Computed values

BBaF6In [P1] / DFT-r2SCAN / distance between the nearest boron and fluorine atoms 1.38 angstrom / distance between the nearest indium and fluorine atoms 2.28 angstrom / distance between the nearest barium and fluorine atoms 2.59 angstrom
K3O4Tc [Pmn21] / DFT-r2SCAN / density of states effective mass for electrons 12 m_0 / conduction band effective density of states N_c at room temperature 1.1e+21 cm⁻³ / energy separation to the next conduction band 0.00 eV / hole eff. mass 5.8 m_0 / hole density-of-states effective mass 5.1 m_0 / effective density of states in the valence band at room temperature 2.9e+20 cm⁻³
Ge4Ni3PdY2 [P-4m2] / DFT-r2SCAN / CIE L* 74 / CIELAB red-green coordinate a* 4 / CIE b* 5 / chroma C* 6
CdF6Mo [R-3] / r²SCAN+U / occupation n_4d per Cd atom 9.9 / VBM-referenced center of mass of the occupied Cd 4d partial DOS -6.77 eV / occupation n_4d per Mo atom 3.4 / VBM-referenced center of mass of the occupied Mo 4d partial DOS -3.75 eV / occupation n_2p per F atom 5.6 / VBM-referenced center of mass of the occupied F 2p partial DOS -4.22 eV